{"formula": "NbLi2SbO6", "sg": "#146", "case": "R3 configuration, 54% heteroatomic pairs", "xc": "r2SCAN", "remark": "doubtful: it includes the strain energy of another functional's geometry", "total energy minus that of the R3 configuration in which 46% of pairs are unlike [meV per atom]": 13.44}
{"formula": "Sc2InAlO6", "sg": "R3", "case": "R3 order with 23% unlike pairs", "xc": "rSCAN", "remark": "doubtful: it includes the strain energy of another functional's geometry", "total energy minus that of the R3 configuration in which 46% of pairs are unlike [meV per atom]": 13.78}
{"formula": "AlGa2ScO6", "sg": "#146", "case": "R3 configuration, 54% heteroatomic pairs", "xc": "revPBE", "remark": "doubtful: it includes the strain energy of another functional's geometry", "total energy minus that of the R3 configuration in which 46% of pairs are unlike [meV per atom]": -2.071}
{"formula": "Mg2AlNbO6", "sg": "R3", "case": "R3 order with 23% unlike pairs", "xc": "AM05", "remark": "doubtful: it includes the strain energy of another functional's geometry", "total energy minus that of the R3 configuration in which 46% of pairs are unlike [meV per atom]": 22.51}